DFT results

AuZn (P2/m) by DFT (r2SCAN) → CIE 1976 lightness 85, redness (a*) 2, CIE 1976 b* coordinate -1, chroma C* 2
CaMg3Zn4 (Pmma) by DFT (r2SCAN) → CIE 1976 lightness 92, redness (a*) 0.00, CIE 1976 b* coordinate 2, chroma C* 2
Y3Ru3InGa8 (Pm-3m) by DFT (r2SCAN) → CIE 1976 lightness 78, redness (a*) -2, CIE 1976 b* coordinate 3, chroma C* 4
Sc4Rh7P6 (Im-3m) by DFT (r2SCAN) → CIE 1976 lightness 76, redness (a*) -7, CIE 1976 b* coordinate 2, chroma C* 7